cubic ordered LiI<sub>0.75</sub>Br<sub>0.25</sub> (Pm-3m, #221) by vdW-DF => average electron effective mass 0.52 m₀